Relaxed structures from a DFT study of amorphous Ru36Si54N10; melt-quenched

They can include metastable forms, forms that only their symmetry keeps from distorting, and reference structures, such as a clean host or a free molecule. Many lattices were held, and may come from another functional. Learned potentials proposed many of the starting structures, and made any amorphous part.

A cell of the glass (14 N, 50 Ru and 76 Si atoms), relaxed in PBEsol with its volume free:
140
Lattice="12.3216 0 0 0 12.3216 0 0 0 12.3216" pbc="T T T"
Si 1.87 1.1 0.324
Ru 11.156 5.383 0.467
Si 5.91 0.967 0.718
Ru 9.797 9.549 0.73
Si 6.992 9.882 1.005
Si 3.417 3.12 1.115
Si 8.855 5.483 1.148
Ru 7.602 7.546 1.066
Si 8.114 2.83 1.185
Ru 0.981 3.438 1.154
Ru 12.085 0.726 1.332
Si 10.909 2.79 1.337
Ru 4.637 10.521 1.282
Ru 1.532 10.639 1.35
Si 5.596 5.544 1.417
Si 10.458 7.483 1.722
Ru 3.85 0.794 1.803
Ru 1.682 6.186 1.915
Si 8.919 11.437 1.887
Ru 5.74 3.206 1.96
Si 11.535 10.768 2.017
Ru 4.625 7.588 2.064
Si 1.031 8.429 2.304
Ru 9.318 1.25 2.683
Si 1.666 1.753 2.657
Ru 6.655 11.973 2.652
Ru 9.636 4.085 2.754
Si 12.178 4.847 2.789
Si 3.05 9.691 2.905
Si 7.276 4.667 3.099
Ru 8.1 9.396 3.085
Si 5.67 9.578 3.19
Si 6.7 7.347 3.416
Si 7.181 1.892 3.467
Si 3.513 5.936 3.51
Ru 8.919 6.653 3.491
Ru 11.883 2.487 3.712
Ru 11.845 7.146 3.675
Si 0.103 0.108 3.797
Si 4.317 2.99 3.807
Ru 2.08 4.011 4.008
Ru 0.481 10.056 4.023
Ru 10.297 11.181 3.986
Si 4.463 12.13 3.983
Si 10.143 8.736 4.167
Ru 2.24 7.942 4.442
Si 8.097 11.518 4.441
Ru 2.728 1.342 4.606
Si 10.393 5.105 4.701
Si 10.223 1.13 4.819
Ru 4.891 7.373 4.931
Si 1.169 5.953 5.038
Ru 4.123 9.969 4.975
N 7.476 2.45 5.143
Si 2.143 11.426 5.082
Ru 8.164 4.397 5.17
Si 6.179 5.554 5.548
Si 6.394 9.164 5.599
Ru 6.164 11.665 5.646
Si 0.306 3.748 5.727
Si 0.015 8.361 5.661
Ru 8.703 9.598 5.894
Si 4.935 1.534 6.008
Si 9.088 7.031 5.976
Si 11.215 10.518 6.087
Si 7.729 1.101 6.335
Ru 10.468 3.17 6.261
Si 2.802 3.636 6.269
N 9.486 1.185 6.469
Ru 11.565 5.881 6.477
Si 3.372 6.539 6.539
Si 2.503 9.337 6.583
N 3.357 2.035 6.662
N 1.864 10.983 6.841
Ru 6.497 3.286 6.854
N 3.732 4.899 6.981
N 11.696 11.889 7.1
Ru 3.902 11.388 7.214
N 1.328 3.598 7.301
Ru 1.383 7.429 7.298
Ru 10.789 8.466 7.392
Si 5.418 7.585 7.501
Si 8.679 3.99 7.656
Ru 7.335 5.977 7.692
Si 7.657 8.528 7.734
Si 10.527 0.656 7.823
N 11.389 2.22 7.874
Si 5.837 10.341 7.942
Ru 6.146 0.567 8.028
Si 5.105 4.69 8.032
Si 0.811 11.668 8.045
Si 3.159 1.065 8.154
Si 9.907 6.163 8.248
Si 9.507 10.274 8.195
Si 0.75 5.119 8.256
N 1.437 0.91 8.397
Si 0.657 2.447 8.536
Ru 10.77 4.026 8.824
Si 2.859 8.144 8.929
Si 6.919 2.62 9.016
Si 12.243 8.941 9.192
N 0.682 10.569 9.407
Si 3.731 10.811 9.432
N 3.617 1.978 9.588
N 4.316 4.639 9.615
Ru 8.902 7.735 9.581
Ru 7.458 10.258 9.647
Si 9.214 2.278 9.776
Ru 4.945 8.829 9.794
Ru 9.71 12.052 9.847
Si 7.507 0.342 9.9
Si 7.017 6.256 9.975
Si 5.087 1.237 10.148
Ru 1.512 6.59 10.125
Si 2.976 3.456 10.182
Si 3.867 6.322 10.245
Si 11.513 5.751 10.331
Ru 0.631 3.776 10.535
Si 9.76 9.716 10.662
N 4.409 11.96 10.721
Ru 2.223 9.482 10.825
Si 7.101 8.404 11.126
Si 10.528 3.692 11.246
Ru 11.394 7.917 11.231
Ru 0.625 11.792 11.211
Si 12.071 1.686 11.315
Si 5.366 4.322 11.325
Si 5.662 10.725 11.297
Ru 6.844 2.383 11.377
Ru 5.536 6.697 11.725
N 3.637 3.87 11.812
Si 9.283 7.1 11.772
Ru 9.645 1.614 12.021
Si 3.129 11.541 11.979
Si 2.064 5.08 12.073
Si 10.646 11.745 12.063
Si 4.082 8.646 12.173
Si 12.292 9.757 12.198
Ru 7.694 11.82 12.151
Si 1.361 7.53 12.261

A cell of the glass (14 N, 50 Ru and 76 Si atoms), relaxed in PBEsol with its volume free:
140
Lattice="12.2899 0 0 0 12.2899 0 0 0 12.2899" pbc="T T T"
Ru 11.66 1.148 0.16
Si 8.663 4.66 0.343
Ru 9.076 10.99 0.317
N 4.786 3.752 0.357
Si 0.844 5.492 0.505
Si 10.512 7.558 0.578
Ru 10.918 5.073 0.838
Si 8.324 8.676 0.751
Si 2.96 0.314 0.865
Ru 11.715 10.572 1.139
Si 5.626 5.128 1.198
Si 0.51 8.384 1.219
Ru 4.924 11.307 1.23
Ru 9.42 2.58 1.297
Si 4.298 8.978 1.43
Si 5.856 1.191 1.468
Ru 1.682 2.23 1.593
Si 3.673 3.42 1.648
Si 2.642 6.478 1.617
Si 7.177 10.945 1.564
Si 11.695 3.064 1.7
Si 10.024 0.3 1.839
Ru 2.281 10.306 1.764
Si 0.502 0.12 1.911
Ru 8.887 6.755 2.006
N 3.978 5.323 2.085
Ru 7.407 4.381 2.431
Ru 6.462 8.687 2.401
Si 7.786 1.884 2.863
Ru 4.125 1.547 3.008
Ru 0.759 4.719 2.976
Ru 11.307 8.339 3.036
Ru 8.913 10.276 3.143
Si 10.809 5.887 3.213
N 2.628 7.204 3.344
Si 3.9 11.368 3.324
Si 6.675 6.476 3.482
Si 0.659 10.361 3.513
Ru 6.42 12.089 3.577
Ru 1.839 0.22 3.772
Si 2.321 2.909 3.796
Si 3.724 5.839 3.777
Si 0.814 6.941 3.785
Si 5.853 3.161 3.949
Si 9.074 8.066 3.876
Si 2.791 9.005 3.887
Ru 11.226 12.154 3.884
Si 8.917 3.5 4.309
N 2.709 4.6 4.413
N 5.134 6.433 4.499
Si 7.086 9.528 4.54
Si 8.843 12.08 4.548
N 10.522 2.914 4.686
Ru 8.729 5.783 4.667
Si 11.999 3.757 4.767
Si 10.854 10.044 4.79
Ru 4.814 9.959 4.912
Si 5.127 1.06 5.325
Ru 7.615 1.691 5.289
Ru 0.625 8.998 5.409
Si 10.061 1.499 5.536
N 1.191 6.899 5.529
Si 0.409 0.801 5.609
Si 2.975 11.524 5.615
Si 4.886 7.73 5.671
Ru 2.843 1.775 5.814
N 0.692 2.579 5.824
Ru 10.539 7.698 5.757
Si 6.966 11.526 5.989
Si 3.209 4.137 6.141
Ru 8.982 10.236 6.24
N 11.731 4.709 6.301
Si 8.315 7.513 6.307
Ru 5.506 3.279 6.392
Si 7.477 4.778 6.525
Si 10.012 5.308 6.719
Si 2.441 7.305 6.704
Si 0.011 6.358 6.755
Ru 6.585 8.866 6.937
Ru 2.977 9.575 7.013
N 0.663 0.047 7.227
N 10.412 1.295 7.212
Si 0.646 3.71 7.212
Si 0.978 10.562 7.165
Si 4.963 10.901 7.195
Si 11.01 9.432 7.307
Ru 6.168 0.701 7.555
Si 7.697 2.572 7.587
Si 6.653 6.585 7.809
Si 4.2 1.993 7.903
Si 9.866 12.014 7.883
Si 4.709 4.972 7.97
Ru 2.257 5.315 8.018
Ru 4.454 7.358 8.005
Si 1.85 1.193 8.08
Si 8.359 9.499 8.533
Si 10.512 2.43 8.612
Ru 8.997 4.275 8.577
Ru 10.602 6.925 8.585
Si 0.754 6.902 9.043
Ru 11.925 11.218 8.955
Ru 3.976 0.005 9.218
Si 3.864 9.793 9.201
Ru 6.239 10.653 9.165
Ru 0.644 3.081 9.372
Ru 5.79 3.52 9.544
N 7.039 6.796 9.54
Si 3.022 3.424 9.554
Si 6.054 8.342 9.617
Si 11.482 8.951 9.632
Ru 1.563 9.103 9.73
Si 3.097 7.246 9.93
Si 1.792 11.641 9.88
Ru 6.797 0.892 10.066
Si 11.298 5.093 10.077
Si 8.77 6.731 10.127
Ru 9.775 0.52 10.222
Si 12.14 1.035 10.171
Si 8.24 2.772 10.316
Si 8.186 11.029 10.419
Si 6.629 5.382 10.612
Ru 2.037 5.316 10.804
Ru 9.443 8.857 10.76
Si 4.703 1.782 10.866
Ru 2.301 1.352 11.135
Ru 10.517 3.15 11.051
Si 4.259 4.681 11.212
Ru 12.118 7.134 11.239
Si 10.981 10.943 11.155
Si 5.516 11.605 11.238
N 8.152 5.661 11.347
Ru 3.233 10.702 11.438
Si 4.914 7.74 11.737
Si 0.83 3.186 11.829
Ru 6.514 9.474 11.802
Si 1.04 10.012 11.839
N 5.43 6.026 11.873
Si 8.366 0.975 12.138
Ru 2.566 7.98 12.198
Ru 6.647 2.761 12.255

A cell of the glass (14 N, 50 Ru and 76 Si atoms), relaxed in PBEsol with its volume free:
140
Lattice="12.2954 0 0 0 12.2954 0 0 0 12.2954" pbc="T T T"
Si 10.761 7.862 0.249
Ru 8.398 1.111 0.43
Si 10.322 2.714 0.388
Ru 2.492 0.051 0.471
Si 6.249 7.503 0.734
Ru 5.345 0.373 0.788
Ru 6.374 9.881 0.819
Ru 11.061 0.453 1.044
Si 2.549 2.411 0.994
Ru 6.169 4.478 1.031
Si 4.001 10.509 1.13
Ru 10.357 5.294 1.174
Si 0.206 6.523 1.29
Ru 8.617 7.905 1.403
Ru 0.113 3.284 1.638
Si 0.6 11.115 1.561
Si 3.251 7.313 1.703
Si 10.223 10.442 1.838
Si 6.456 2.129 1.862
Si 7.269 11.832 1.97
Ru 2.011 5.298 2.122
Si 8.053 5.738 2.142
N 5.097 7.243 2.114
Ru 12.201 8.818 2.056
Ru 8.478 3.323 2.321
Si 4.052 4.19 2.346
Si 3.664 0.687 2.541
Si 9.385 0.951 2.638
Si 5.154 9.044 2.65
Si 10.519 7.125 2.85
Ru 2.675 9.375 2.905
Si 0.117 1.343 2.988
Si 7.671 9.565 2.996
Si 10.636 3.441 3.088
Ru 2.228 2.649 3.273
Si 1.355 7.351 3.419
Si 5.665 6.199 3.523
Ru 1.752 11.974 3.517
Ru 11.258 11.668 3.589
Ru 6.028 3.714 3.714
Ru 9.938 9.177 3.789
Ru 5.69 0.544 3.856
Ru 7.854 7.301 4.119
Ru 9.913 5.327 4.182
Si 3.885 11.049 4.241
Ru 8.408 11.668 4.154
Si 7.707 1.777 4.338
Si 1.646 4.867 4.324
Si 0.589 9.848 4.287
Si 4.222 2.3 4.35
N 4.338 6.745 4.528
Si 3.928 8.46 4.738
Ru 0.003 3.256 4.809
Si 7.678 5.038 4.769
Ru 6.016 9.59 4.765
Si 11.258 1.133 5.311
Si 1.506 1.233 5.367
Ru 12.256 7.713 5.493
Si 10.265 10.803 5.515
Si 9.9 7.484 5.607
Si 5.047 4.052 5.874
N 2.4 5.384 5.874
Ru 2.694 3.17 6.017
Si 11.294 5.051 6.019
Si 6.619 7.474 6.101
Ru 8.334 9.351 6.12
Ru 0.294 11.527 6.091
Si 5.923 1.292 6.202
Si 3.91 6.33 6.151
Ru 7.36 3.233 6.271
Ru 4.722 11.418 6.346
Si 9.277 1.828 6.386
N 3.28 8.049 6.4
Si 7.999 11.656 6.487
Ru 8.55 5.911 6.828
Si 1.005 6.024 6.839
Si 1.664 8.69 6.886
Si 2.483 11.216 6.858
Si 11.622 9.409 7.176
N 6.503 12.206 7.161
Si 5.946 9.559 7.274
Si 0.634 3.213 7.403
N 8.975 0.496 7.482
Si 3.823 1.614 7.456
N 10.317 4.887 7.512
Ru 5.768 5.704 7.496
Ru 10.202 11.056 7.923
Si 8.982 3.762 8.116
Si 3.049 3.997 8.145
Si 6.023 3.297 8.235
Ru 3.638 9.321 8.161
N 12.278 1.835 8.267
Si 0.01 0.025 8.391
Si 8.511 9.365 8.444
Ru 0.099 7.758 8.657
Si 5.102 7.489 8.834
N 6.826 10.09 8.814
Si 5.957 11.825 8.82
Ru 3.63 12.043 8.821
Si 11.14 5.688 8.863
Ru 1.088 5.078 8.975
Si 2.441 7.374 9.036
Si 7.565 5.974 9.095
Si 8.825 0.694 9.217
N 1.292 11.65 9.489
Ru 9.495 7.374 9.559
Si 10.768 9.498 9.615
N 7.147 0.429 9.66
Ru 4.23 2.63 9.744
Ru 3.858 5.592 9.677
Si 11.541 2.277 9.802
Si 2.32 10.22 9.908
Si 2.081 3.313 10.277
Ru 9.317 2.845 10.384
Ru 6.553 3.966 10.379
Si 6.265 9.738 10.476
Ru 10.62 0.203 10.6
Si 7.13 1.69 10.829
N 0.65 2.483 10.826
Si 0.362 8.579 10.904
Si 3.859 0.712 11.012
Si 9.807 5.233 10.966
Ru 4.855 7.988 11.109
Ru 4.284 10.716 11.145
Ru 11.997 6.308 11.182
Si 0.637 11.657 11.175
N 7.801 10.036 11.33
Si 2.318 6.378 11.441
Si 8.646 8.473 11.404
Si 5.277 5.703 11.517
Ru 7.605 6.268 11.504
Si 8.955 11.296 11.816
Ru 11.172 10.201 11.991
Si 5.151 2.629 12.059
Ru 3.366 4.242 12.096
Si 0.902 4.485 12.138
Si 0.555 1.511 12.292
Si 8.195 3.928 12.257
N 2.992 7.796 12.285
Ru 1.877 9.654 12.284

A cell of the glass (14 N, 50 Ru and 76 Si atoms), relaxed in PBEsol with its volume free:
140
Lattice="12.2911 0 0 0 12.2911 0 0 0 12.2911" pbc="T T T"
N 2.978 7.787 -0.001
Si 10.766 7.857 0.253
Ru 8.377 1.121 0.433
Si 10.29 2.725 0.423
Ru 2.466 0.063 0.461
Si 6.241 7.509 0.731
Ru 5.325 0.373 0.798
Ru 6.364 9.883 0.82
Ru 11.029 0.452 1.047
Si 2.517 2.416 0.996
Ru 6.167 4.486 1.022
Si 3.987 10.512 1.143
Ru 10.356 5.304 1.167
Si 0.22 6.483 1.262
Ru 8.62 7.918 1.399
Ru 0.11 3.312 1.643
Si 0.583 11.123 1.552
Si 3.246 7.309 1.716
Si 10.23 10.407 1.839
Si 6.453 2.13 1.86
Ru 12.221 8.81 2.015
Si 7.253 11.828 1.973
Ru 2.011 5.292 2.123
Si 8.053 5.75 2.13
N 5.097 7.241 2.112
Ru 8.477 3.334 2.321
Si 4.044 4.185 2.339
Si 3.644 0.684 2.54
Si 5.146 9.038 2.649
Si 9.363 0.943 2.651
Si 10.543 7.137 2.83
Ru 2.668 9.364 2.915
Si 0.102 1.352 2.977
Si 7.665 9.552 2.999
Si 10.632 3.443 3.105
Ru 2.211 2.643 3.275
Si 1.321 7.345 3.424
Si 5.674 6.192 3.517
Ru 1.73 11.961 3.513
Ru 11.227 11.685 3.591
Ru 6.023 3.71 3.695
Ru 9.953 9.168 3.802
Ru 5.681 0.535 3.851
Ru 7.856 7.289 4.121
Ru 8.39 11.638 4.149
Ru 9.937 5.347 4.174
Si 3.869 11.046 4.242
Si 4.218 2.3 4.332
Si 1.649 4.862 4.318
Si 0.55 9.827 4.273
Si 7.711 1.76 4.362
N 4.346 6.734 4.526
Si 7.71 5.003 4.733
Si 3.925 8.447 4.737
Ru 0 3.266 4.83
Ru 6.009 9.582 4.762
Si 11.243 1.137 5.309
Si 1.496 1.232 5.362
Ru 12.244 7.695 5.527
Si 10.26 10.795 5.518
Si 9.891 7.492 5.63
Si 5.051 4.036 5.858
N 2.41 5.375 5.864
Ru 2.701 3.16 6.011
Si 11.297 5.072 6.019
Si 3.92 6.317 6.143
Si 6.61 7.453 6.098
Ru 8.324 9.349 6.12
Ru 0.289 11.525 6.085
Si 5.914 1.28 6.195
Ru 7.332 3.229 6.261
Ru 4.725 11.409 6.341
Si 9.307 1.883 6.43
N 3.288 8.027 6.402
Si 8.007 11.665 6.48
Ru 8.537 5.909 6.808
Si 1.027 6.012 6.842
Si 1.678 8.659 6.902
Si 2.482 11.197 6.85
Si 11.648 9.426 7.186
N 6.505 12.198 7.157
Si 5.958 9.551 7.272
Si 0.667 3.209 7.419
N 8.976 0.51 7.477
Si 3.813 1.601 7.45
N 10.311 4.911 7.506
Ru 5.753 5.674 7.508
Ru 10.203 11.064 7.923
Si 9.014 3.74 8.085
Si 3.117 4.034 8.11
Si 6.048 3.266 8.233
Ru 3.65 9.305 8.157
N 0.05 1.832 8.315
Si 0.027 0.024 8.39
Si 8.511 9.372 8.443
Ru 0.11 7.755 8.664
Si 5.108 7.473 8.845
N 6.826 10.088 8.818
Si 5.964 11.819 8.816
Ru 3.635 12.024 8.816
Si 11.148 5.688 8.861
Ru 1.104 5.071 8.964
Si 7.577 5.964 9.084
Si 2.447 7.385 9.08
Si 8.834 0.695 9.212
N 1.309 11.622 9.471
Ru 9.491 7.377 9.552
Si 10.772 9.495 9.607
N 7.153 0.432 9.656
Ru 4.252 2.611 9.735
Ru 3.84 5.597 9.698
Si 11.535 2.309 9.802
Si 2.338 10.2 9.908
Si 2.131 3.303 10.217
Ru 9.309 2.858 10.38
Ru 6.548 3.988 10.365
Si 6.262 9.734 10.48
Ru 10.645 0.233 10.598
Si 7.126 1.707 10.809
N 0.616 2.648 10.892
Si 0.363 8.576 10.91
Si 3.854 0.712 11.009
Si 9.795 5.241 10.958
Ru 4.836 7.99 11.11
Si 0.645 11.652 11.147
Ru 11.985 6.299 11.166
Ru 4.288 10.721 11.156
N 7.8 10.046 11.327
Si 8.661 8.492 11.396
Si 5.265 5.707 11.519
Si 2.258 6.336 11.52
Ru 7.599 6.286 11.497
Si 8.956 11.313 11.801
Si 0.786 4.318 11.967
Ru 11.163 10.205 11.975
Si 5.144 2.631 12.061
Ru 3.337 4.226 12.085
Si 8.185 3.947 12.245
Si 0.521 1.493 12.281
Ru 1.88 9.65 12.28
